Simulation summary

- 4H-SiC [P6$_3$mc], In on the Si site, 4H polytype, Si(h) site, q = -1, no phonon-carrier scattering, defect concentration 1×10²⁰ cm⁻³: HSE06 (partly with r2SCAN force constants) + T-matrix and Boltzmann transport (remark: the same calculation in r2SCAN missed its lab check on dopants that give free carriers; the defect's scattering is probably a little low; from a small supercell, whose images affect the defect strongly) mean phonon-defect scattering rate from the force-constant change alone (2 THz) 0.034 ns⁻¹, mean phonon-defect scattering rate from the force-constant change alone (3 THz) 0.19 ns⁻¹, mean phonon-defect scattering rate from the force-constant change alone (4 THz) 0.78 ns⁻¹, mean phonon-defect scattering rate from the force-constant change alone (6 THz) 11 ns⁻¹, mean phonon-defect scattering rate from the force-constant change alone (8 THz) 87 ns⁻¹, mean phonon-defect scattering rate from the force-constant change alone (12 THz) 41 ns⁻¹
- C [Fd-3m], substitutional Ir, 1E20 defects/cc, defect charge +1, free-carrier scattering off: PBEsol (partly with r2SCAN force constants) + T-matrix and Boltzmann transport (remark: the same calculation in r2SCAN missed its lab check on dopants that give free carriers; from a small supercell, whose images affect the defect strongly) mean phonon-defect scattering rate from the force-constant change alone (4 THz) 0.13 ns⁻¹, mean phonon-defect scattering rate from the force-constant change alone (6 THz) 0.71 ns⁻¹, mean phonon-defect scattering rate from the force-constant change alone (8 THz) 2.5 ns⁻¹, mean phonon-defect scattering rate from the force-constant change alone (12 THz) 28 ns⁻¹, mean phonon-defect scattering rate from the force-constant change alone (16 THz) 160 ns⁻¹, mean phonon-defect scattering rate from the force-constant change alone (24 THz) 86 ns⁻¹